DFT results

Crystal; Symmetry; System; Theory; Remark; Result
baddeleyite-type HfO2; -; N substitutional on O (NO), O sublattice position coordinated by 3 Hf atoms, mean separation 2.08 Å, total spin magnetization 1 μB (charge state +2), 0 μB (charge state +1), metastable state of the +2 defect; HISS; one charge is never the lowest (negative U); "configuration-coordinate difference ΔQ between the q = +2 and q = +1 equilibrium geometries 2.74 amu^½ Å; maximum ionic displacement between the +2 and +1 charge states 0.17 Å"
HF/hydroxylated Y2O3(111) (bixbyite, 4.1 HF per nm² adsorbed on a surface with 3.1 bridging OH per nm²); -; 1.94 nm² supercell; HSE06//r2SCAN+rVV10; -; "E_HOMO of the slab's top half (vs. vacuum level) -6.24 eV; conduction band minimum of the slab's upper half relative to vacuum -1.13 eV"
amorphous In-Ga-Zn oxide (In:Ga:Zn = 2:1:1); -; O atom (bonded to 2 In, 1 Ga and 1 Zn at 1.91 to 2.19 Å), defect-free, quenched sample 5; HSE06 on r2SCAN geometries; "such values missed their lab check; a learned potential made the glass"; ¹⁷O C_Q 2.06 MHz
triply charged cation [Mo(NH3)(H2O)5]³⁺ in water; -; six-coordinate octahedral, total spin 3/2; ωB97M-V/SMD//B3LYP-D4 with no outer waters; -; "highest occupied orbital eigenvalue ε_H -9.645 eV; lowest unoccupied MO energy (orbital may be spatially diffuse) 0.167 eV; ΔG_solv (implicit solvent) -1911.4 kJ mol⁻¹; dipole moment μ about the centre of mass 4.38 D"
fragmentation of an isolated Ir(C2H4)(CO) molecule into Ir(CO)⁻ and C2H4 upon electron attachment; -; -; CCSD(T)//ωB97X-D3(BJ); "not checked against measurements; includes a large, rough spin-orbit shift"; thermochemical reaction threshold ΔE(0 K) 0.15 eV
clean Ru(0001); -; band of the in-plane vibration of H bonded to three Ru (2 modes per cell) at the reacting site before the step Br* + H* → HBr (earlier: HBr dissociates at a bond to H), 1.0 nm² surface cell; r2SCAN+rVV10; such values missed their lab check in r2SCAN+rVV10; "intensity-weighted centroid of the harmonic frequencies 802 cm⁻¹; harmonic frequency of the deuterated isotopologue (D replacing H) 567 cm⁻¹"
ferroelectric LiNbO3; R3c, #161; W substitutional on Nb (WNb); HSE06 hybrid DFT; this charge state isn't settled; "W–O nearest-neighbour bond length for charge -2 1.93 Å; off-center displacement of W (charge state -2) 0.14 Å"
clean TiN (100) facet; -; "reaction WF6 → WF6* (between the inhibitors) at a full inhibitor layer of acetylacetone (enol) (bound by Hacac → C5H7O2* + ½ H2; 3.4 per nm²), less one molecule per cell,, 1.78 nm² supercell, gas pressure 10 Pa"; transition-state theory on r2SCAN+rVV10; "not checked against measurements; from a constrained structure, not a true saddle; its electronic state is in doubt; the adsorbed precursor is ionized, so this holds only at about one per cell; the product can fall back, so it assumes a further step that takes 1 s; the top may be a constrained point on the way into the layer; with estimated vibrations"; "base-10 logarithm of the per-site net rate in s⁻¹ at 250 °C, assuming no competing reactions 4.1; base-10 logarithm of the per-site net rate in s⁻¹ at 400 °C, assuming no competing reactions 4.1; base-10 logarithm of the per-site net rate in s⁻¹ at 550 °C, assuming no competing reactions 3.2"
a-Al2O3 (7.2 OH/nm²); -; reaction InCp → In* + C5H5* (InCp = (cyclopentadienyl)indium), 1.11 nm² supercell, gas pressure 10 Pa; transition-state theory on ωB97M-V//r2SCAN+rVV10; "r2SCAN+rVV10 missed its lab check on sticking probabilities; a higher saddle may lie on the way; one patch of a glass that a learned potential made; other bonds change too; the adsorbed molecule has a nearly broken bond; the slab has a lower form; with estimated vibrations"; log k (base 10, k in s⁻¹) for the surface reaction from the adsorbed state at 250 °C 4.9
vacancy of W in free-standing monolayer WS2 (2H) under 2% biaxial compression; -; -; r2SCAN+rVV10; a further charge may be stable; stable charge state at midgap Fermi level 0.00 e
amorphous SiO2 with a surface OH density of 4.1 nm⁻²; -; cell's unreacted O-H bonds (3, held in place) around the step O-H* + O-SiCl3* → (O)2SiCl2* + HCl (earlier: SiCl4 binds at O-H and loses Cl as HCl), 1.5 nm² surface cell; PBEsol Born charges; "not checked against measurements; one small patch, and a learned potential made the glass; rough, from few k-points"; integrated molar absorption coefficient summed over their IR stretching bands (before the step, field normal to the surface) 146 km/mol
diamond cubic Si; Fd-3m; interstitial N next to interstitial O, charge 0, spin 1/2, about Cs symmetry, nucleus: Si with 4 Si at 2.37 to 2.43 Å, 3.3 Å from the atom with the most spin; HSE06 hybrid DFT; "this charge is never the stable one; the isotropic part lacks core polarization"; "²⁹Si Fermi contact term -58.3 MHz; anisotropic part b of the silicon-29 hyperfine interaction (where A∥ = a + 2b) 3.09 MHz"
single Rh atom on unsupported 1H-phase MoS2 monolayer with one Mo atom removed; -; -; RPBE on r2SCAN+rVV10 geometries; "not checked against measurements; assumes that the spin changes freely; leaving the opening costs more"; cross-layer diffusion barrier from the global-minimum site 3.33 eV
C54 TiSi2(001) / 4 atomic planes of W2N (fcc metal with ordered N in half of its octahedral holes)(001) / C54 TiSi2(001) junction; -; in bottom-up order, commensurate supercell of 7:8:7 surface cells, at most 2.5% strain, close-packed directions of adjacent crystals misoriented by 14° then 14°, a shortest and c longest; LAK + Landauer transport; "the same calculation in r2SCAN missed its lab check on sharp joins of pure metals; an idealized interface; a layer is distorted or partly rebuilt"; "specific resistance 4.78 fΩ m²; mean electron reflection probability 71.8 %; area-normalized Landauer conductance 0.1500 ×10¹⁵ S/m²"
[Hg(H2O)6]²⁺ + C2H7NO = [Hg(C2H7NO)(H2O)3]²⁺ + 3 H2O (aqueous); -; ligand, in any protonation state: ethanolamine; ωB97M-V/SMD//B3LYP-D4 with 12 explicit outer waters; "this method missed its lab check; the method's mean absolute error on like measurements is 1.8 log units"; "log₁₀ K_bind (25 °C) 8.5; standard molar Gibbs energy of reaction at 25 °C -48.7 kJ mol⁻¹"
Zn-doped monoclinic Hf0.5Zr0.5O2 (P21/c) with Zn on 6.25% of cation sites and charge-compensating vacancies on 3.12% of O sites; -; zero pressure, one Hf15Zr15Zn2O62 SQS; r2SCAN+rVV10; -; "mean static dielectric constant at fixed strain 18.0; lowest principal clamped static permittivity ε^S 15.2; intermediate principal static κ at fixed strain 18.8; largest eigenvalue of the static dielectric tensor at fixed strain 19.8"
the reaction Ni(iPr-amd)* + H* → Ni* + HiPr-amd* on Ni-terminated δ-Ni2Si(100) (axes b < a < c); -; HiPr-amd: N,N'-diisopropylacetamidine, iPr-amd: N,N'-diisopropylacetamidinate; harmonic transition-state theory on optB88-vdW//rev-vdW-DF2; "the same calculation in rev-vdW-DF2 missed its lab check on barriers; the saddle is only one stage's, and another may be higher; DFT didn't follow the whole path"; "log10 of the forward rate constant in site⁻¹ s⁻¹ at 200 °C and unit coverages 2.2; log10 of the forward rate constant in site⁻¹ s⁻¹ at 300 °C and unit coverages 4.3; log10 of the forward rate constant in site⁻¹ s⁻¹ at 400 °C and unit coverages 5.7; log10 of the reverse reaction rate per site in s⁻¹ at unit coverages and 300 °C 5.2"
surface decomposition of SiBrI* to SiI* + Br* on the Si termination of tetragonal-phase WSi2(112); -; -; RPBE//rev-vdW-DF2; -; forward barrier E_a,fwd, referenced to the adsorbed reactant 0.29 eV
clean W(110); -; "reaction AlMe3 → AlMe2* + Me* (AlMe3 = trimethylaluminium) at a full inhibitor layer of acetic acid (bound by AcOH → C2H3O2* + ½ H2; 7.4 per nm²), surface cell area 1.48 nm²"; r2SCAN+rVV10; "not checked against measurements; from a constrained structure, not a true saddle"; "transition-state energy referenced to the reactants at infinite separation 4.40 eV; E_TS − E_IS, with the adsorbed state as initial state (IS) 5.70 eV"
clean Cu(111); -; "reaction Ru(EtCp)2 → Ru(EtCp)* + EtCp* (Ru(EtCp)2 = bis(ethylcyclopentadienyl)ruthenium) at a full inhibitor layer of butylphosphonic acid (bound by BuPO3H2 → PC4H10O3* + ½ H2; 5.4 per nm²), 1.48 nm² supercell, gas pressure 10 Pa"; transition-state theory on optB88-vdW//r2SCAN+rVV10; "not checked against measurements; a surface atom is drawn up, over an unknown barrier; from a constrained structure, not a true saddle; the final products' energy is unknown; with estimated vibrations"; "base-10 logarithm of the per-site net rate in s⁻¹ at 150 °C, assuming no competing reactions -42.5; base-10 logarithm of the per-site net rate in s⁻¹ at 250 °C, assuming no competing reactions -34.5; base-10 logarithm of the per-site net rate in s⁻¹ at 350 °C, assuming no competing reactions -29.0"
aqueous cleavage of the Si-O bond of Si(CH2NH2)(OH)2-OSiH3 (a cluster model of a low-k film or a silane's monolayer) by water (helped by H3PO4); -; associative attack at 1 molar etchant, with 3 more water molecules included explicitly; B3LYP-D4/C-PCM; this method missed its lab check; ΔG(lower → upper point) at T = 25 °C using the barrier-determining pair from ωB97M-V 73.5 kJ mol⁻¹
amorphous SiOCN network in which 11% of the atoms are hydrogen (simulation cell Si40O40N18C10H14); -; reaction Si-N + H2O → Si-OH + H-N of one molecule with one Si-N bond, lowest value found among bonds of this type; r2SCAN+rVV10; "this method missed its lab check on reaction energies; the glass is a bond-switching model"; Δ_rE relative to the infinitely separated molecule and glass, negative if exoergic -1.59 eV
the gas-phase reaction Al(CH3CH(CH3)O)Cl2 → Al(CH3CH(CH3)O)Cl + Cl; -; -; ωB97M(2)//PBE0-D3(BJ); not checked against measurements; enthalpy change for the reaction at 298 K 486.1 kJ mol⁻¹
thermal ALD of Ir on Ir(111) from Ir(CH2CHCHCH2)Cp, then O2, then CH3OH; -; doses: 10 Pa for 2 s then 100 Pa for 10 s then 100 Pa for 10 s, with 5 s purges; a mean-field microkinetic model on optB88-vdW//rev-vdW-DF2 (worse than guessing on published processes); "this model missed its lab check; the model has no sink for the precursor's carbon, so any that stays limits growth; etching; that may be false, as this functional puts deposition too far uphill; the outcome rests on a by-product's vapour pressure, which is very unsure; etching may be this functional's error"; net growth per cycle (GPC) of Ir at 400 °C -1.8 atoms/nm²